Simulation summary

At the r²SCAN+rVV10 level, initially bare tetragonal SrTiO3(001), TiO2-ended, after adsorbing 2.5 HF per nm² (1.21 nm² cell) (remark: a rebuilt layer, which a real surface needn't reach) shows an E$_{HOMO}$ of the slab's top half (vs. vacuum level) of -6.82 eV and an E$_{LUMO}$ − E$_{vac}$ for the upper half of the slab of -4.46 eV.